aqueous oxidation of the Si-C bond of SiF3-CH3 (a cluster model of a low-k organosilicate) by H2O2 with F⁻, 3 extra waters included explicitly, relative to the preassociated etchant at 1 M, multistep oxidation path
functional: ωB97M-V/SMD//B3LYP-D4
remark: this method missed its lab check; probably too high, as this functional overestimates saddles with a long O-O bond
activation free energy at 25 °C (largest rise from the reactants or any earlier minimum, on or off the pathway): 142.3 kJ mol⁻¹
log10 of the per-bond transition state theory rate in s⁻¹ at 25 °C with 1 M preformed etchant complex: -12.1

180° domain wall on the (10-10) plane in wurtzite Al<sub>0.750</sub>Lu<sub>0.250</sub>N, IDB*-type inversion domain wall (zigzag), one random occupation of a 216-site cell
functional: HSE06 on r2SCAN+rVV10 geometries
remark: not checked against measurements
domain wall energy: 135 mJ/m²
mean E<sub>b</sub> for domain wall motion by one step, wall kept flat: 409 mJ/m²

gas-phase reaction AlHEt2 → AlEt2 + H
functional: PBE0-D3(BJ)
remark: not checked against measurements
BDE at 298 K: 333.0 kJ mol⁻¹
entropy of reaction, ΔS<sub>rxn</sub> (T = 298 K, P = 1 bar): 107 J/(mol K)

4H-SiC, Bi replacing Si (Bi<sub>Si</sub>), site 2b, first coordination shell 4 × C, average site–C distance 1.89 Å
functional: hybrid DFT (HSE06)
remark: a lower state may be missing; a further charge may be stable; this method missed its lab check
maximum stable charge state: 1 e
lowest stable charge state q: 0.00 e

gas-phase dissociation Ge(O)Me → GeO + CH3
functional: r2SCAN-D4//ωB97X-D3(BJ)
remark: not checked against measurements
ΔE<sub>diss</sub>(0 K): 0.62 eV

scission of chemisorbed HCHO into adsorbed HCO and adsorbed H on CsCl-type RuSi(110) with Ru/Si termination
functional: harmonic transition-state theory on rev-vdW-DF2
remark: this method missed its lab check on barriers
decadic logarithm of the forward rate coefficient in s⁻¹ at 200 °C: 8.4
decadic logarithm of the forward rate coefficient in s⁻¹ at 300 °C: 9.2
decadic logarithm of the forward rate coefficient in s⁻¹ at 400 °C: 9.8
log10(k<sub>rev</sub>/s⁻¹) at 300 °C, per site at unit coverages: 8.4
log10 of the reactive uptake coefficient per gas-surface collision at T = 300 °C: -0.4

underdense amorphous InGaZnO<sub>4</sub> of density 4.75 g/cm³, O atom (bonded to 1 Ga and 2 Zn; 2.71 Å from the defect) at interstitial H (charge -1; as H on metal; nearest metals In at 1.8 Å, Ga at 2.7 Å, Zn at 2.8 Å, Ga at 3.1 Å and In at 3.3 Å)
functional: HSE06 on r2SCAN geometries
remark: such values missed their lab check; a learned potential made the glass; usually not the lowest form at this charge; the sign means little, as η is near 1
¹⁷O quadrupole coupling constant (C_Q): 5.07 MHz

otherwise hydrogen-terminated Si(110) surface, band of the Si-H stretch of SiH bonded to three Si (2 modes per cell) at the reacting site after the step Cl* + H* → HCl(g) (at two bonded surface atoms (Si-Cl and Si-H)), computational cell 1.3 nm² in area
functional: rev-vdW-DF2
remark: the product may have lower forms
d<sub>avg</sub> of the bonds involved in the stretching mode: 1.509 Å